Simulation summary

MoOCl3* dissociation to MoOCl2* + Cl* on CO/Mo(110) with 10.7 CO species/nm², simulation cell of 1.12 nm² in the surface plane by RPBE//rev-vdW-DF2 (remark: the saddle has no imaginary mode on a rigid slab; the top lies below the separated reactants or products) → energy of the transition state relative to the gas-phase reactant 2.67 eV, energy of the transition state less that on the clean surface, both relative to the gas 5.68 eV
elementary step *N2H4 → 2 *NH2 on Ir(111) in the presence of 7.8 preadsorbed CO species per nm², simulation cell of 1.03 nm² in the surface plane by optB88-vdW//rev-vdW-DF2 (remark: the same calculation in rev-vdW-DF2 missed its lab check on clean surfaces' barriers; the layer rearranges into a higher form than its reference, and a lower one may exist; any barrier to entering the layer is left out; the saddle is mainly another motion than the bond's breaking) → energy of the transition state relative to the gas-phase reactant -0.78 eV